[ωB97X-D3(BJ)] gas-phase protonolysis TS for GeH4 + CH3CH(CH3)OH → GeH3OCH(CH3)2 + H2, singlet-state reaction: interatomic distance R(Ge-H) of the cleaving bond = 1.93 Å, MBO(Ge–H) for the breaking bond = 0.49, interatomic distance R(H-O) of the cleaving bond = 1.14 Å, MBO(H–O) for the breaking bond = 0.50, interatomic distance R(Ge-O) of the incipient bond = 1.99 Å, Ge–O Mayer bond order (forming bond) = 0.53
[ωB97X-D3(BJ)] TS for gas-phase activation of GeH4 by Pt(CH2CHCH2)2 via oxidative addition to form PtH(CH2CHCH2)2(GeH3), singlet-state reaction: interatomic distance R(Ge-H) of the cleaving bond = 1.60 Å, MBO(Ge–H) for the breaking bond = 0.76, interatomic distance R(Pt-Ge) of the incipient bond = 2.84 Å, Pt–Ge Mayer bond order (forming bond) = 0.24, interatomic distance R(Pt-H) of the incipient bond = 1.86 Å, Pt–H Mayer bond order (forming bond) = 0.20
[B3LYP-D4/C-PCM] transition state in the aqueous oxidation of the Ge-H bond of Ge(GeH3)3-H (a cluster model of germanium) by H2O2 with HCl, 3 further explicit waters, etchant at 1 mol/L, its parts already together, one-step oxidation; at this point: Ge-O forms, H-O forms, Ge-H breaks and O-O breaks: Ge–H distance to the leaving group = 1.619 Å, imaginary-mode frequency νi (magnitude) = 799 cm^-1, germanium–oxygen separation along the forming bond = 2.963 Å, attack angle relative to the bond to the leaving group = 18 deg
[B3LYP-D4/C-PCM] transition state in the aqueous cleavage of the Ge-H bond of GeH2(SiH3)-H (a cluster model of SiGe) by F⁻, 3 further explicit waters, etchant at 1 mol/L, direct path with no adduct; at this point: Ge-F forms, Ge-O forms, Ge-H breaks and H transfer: Ge–H distance to the leaving group = 2.117 Å, imaginary-mode frequency νi (magnitude) = 585 cm^-1